When Au₂LiSb (space group P4/mmm) is calculated with GGA-PBEsol, the DOS near E_F (about ±0.2 eV) is 0.354 states/eV per atom and the average Fermi velocity is 7.588 10⁵ m/s. We ran r²SCAN on Ti₃VRu₂Si₄ (space group Amm2) (+3% uniaxial strain along [010], other dimensions held) and found that its DOS near E_F (about ±0.2 eV) is 0.574 states/eV per atom, its spin polarisation in the vicinity of the Fermi level is -9.22 %, its maximum site-projected spin moment is 1.413 μB, its E(ε) − E(0) is 14.30 meV per atom and its uniaxial stress (+ tensile, − compressive) is 10.39 GPa. We ran TM on MgLa₂CoC (space group P4/mmm) (at 2 GPa) and found that its DOS near E_F (about ±0.2 eV) is 0.694 states/eV per atom. When 2H-NbS2 (space group P63/mmc) is calculated with GFN1-xTB (tight binding) (remark: doubtful: it relaxed to a cell whose proportions differ from the given one's by over 8%), the DOS near E_F (about ±0.2 eV) is 1.386 states/eV per atom. When Ta₄N₅ (space group I4/m) is calculated with LDA, the DOS near E_F (about ±0.2 eV) is 0.178 states/eV per atom. We ran AM05 on Mo₂Al₃ (space group I4/mmm) (-2.4% biaxial strain in the (001) plane) and found that its DOS near E_F (about ±0.2 eV) is 0.595 states/eV per atom. We ran r²SCAN on HgReF6 (space group R-3) and found that its DOS near E_F (about ±0.2 eV) is 0.804 states/eV per atom, its spin polarisation in the vicinity of the Fermi level is 99.99 % and its maximum site-projected spin moment is 1.064 μB. We ran r²SCAN on Pd₂NiSn (space group P4/nmm) and found that its DOS near E_F (about ±0.2 eV) is 0.406 states/eV per atom, its VRH shear modulus G is 45.41 GPa, its E_Hill is 125.2 GPa, its elastic stiffness constant C11 is 220.4 GPa, its elastic stiffness constant C12 is 137.6 GPa and its elastic stiffness constant C13 is 159.3 GPa. We ran GGA-PBEsol on Ni₂PdSn₂ (space group P3m1) (+0.5% biaxial strain in the (0001) plane) and found that its DOS near E_F (about ±0.2 eV) is 0.449 states/eV per atom, its E(ε) − E(0) is 0.707 meV per atom and its mean biaxial stress (tension positive) is 1.521 GPa. We ran GGA-PBEsol on MnCo₄Ni (space group P2/m) (on the lattice of MnCo4Pd) and found that its DOS near E_F (about ±0.2 eV) is 0.997 states/eV per atom, its spin polarisation in the vicinity of the Fermi level is -48.40 % and its maximum site-projected spin moment is 3.100 μB. We ran MVS on Hg3Sn2S2Te3 (space group R3m) and found that its DOS near E_F (about ±0.2 eV) is 0.272 states/eV per atom. When θ-Al2Cu (space group I4/mcm) (+2.4% biaxial strain in the (100) plane) is calculated with PBEsol+D3(BJ), the DOS near E_F (about ±0.2 eV) is 0.345 states/eV per atom. When PtAg2CuIn2 (space group P3m1) is calculated with optB86b-vdW, the DOS near E_F (about ±0.2 eV) is 0.257 states/eV per atom. We ran r²SCAN on LaAuSn (space group P63mc) (remark: doubtful: the average over energy may be far from the value at the Fermi level itself, and can even change the other way) and found that its DOS near E_F (about ±0.2 eV) is 0.197 states/eV per atom. We ran optB86b-vdW on SrPd5Ge2 (space group Immm) and found that its DOS near E_F (about ±0.2 eV) is 0.429 states/eV per atom. We ran GGA-PBEsol on MgCoPb (space group P4/nmm) and found that its DOS near E_F (about ±0.2 eV) is 0.771 states/eV per atom, its VRH shear modulus G is 25.05 GPa, its E_Hill is 67.20 GPa, its elastic stiffness constant C11 is 126.2 GPa, its elastic stiffness constant C12 is 35.94 GPa and its elastic stiffness constant C13 is 45.48 GPa. We ran LDA on mitrofanovite Pt₃Te₄ and found that its DOS near E_F (about ±0.2 eV) is 0.336 states/eV per atom. We ran LAK on AlMoN₂ (space group P3̄m1) (on the lattice of CrMoN2) and found that its DOS near E_F (about ±0.2 eV) is 0.265 states/eV per atom and its average Fermi velocity is 6.299 10⁵ m/s. When Pd₂Pt₂Al (space group I4/mmm) is calculated with HSE03, the DOS near E_F (about ±0.2 eV) is 0.498 states/eV per atom. We ran GGA-PBEsol on ordered Ti₁.₅Hf₁.₅V (space group Immm) (at 12 GPa) and found that its DOS near E_F (about ±0.2 eV) is 1.607 states/eV per atom. When Mg3La4Sn (space group R-3m) is calculated with SCAN, the DOS near E_F (about ±0.2 eV) is 0.962 states/eV per atom. When Pb₂Cr₃As₂O₂ (space group I4̄m2) is calculated with GGA-PBEsol, the DOS near E_F (about ±0.2 eV) is 0.626 states/eV per atom, the spin polarisation in the vicinity of the Fermi level is 55.99 % and the maximum site-projected spin moment is 2.697 μB. When Ca₂ZrS₂Se₂ (space group I4/mmm) (at 3 GPa) is calculated with GGA-PBEsol, the DOS near E_F (about ±0.2 eV) is 0.130 states/eV per atom. When C15 TaV₂ is calculated with r2SCAN+SOC, the DOS near E_F (about ±0.2 eV) is 1.372 states/eV per atom.